Computed values

HSE run on GaAl3Lu4C4 in Cm, monoclinic finished: energy of formation = -0.50 eV/atom
HSE run on RuCuNiPt in Imm2, orthorhombic finished: energy of formation = 0.20 eV/atom
r²SCAN run on Zr4H3F in I-42m, tetragonal finished: energy of formation = -0.91 eV/atom
HSE run on Ti5ZrHf2N8 in R3m, rhombohedral finished: energy of formation = -1.78 eV/atom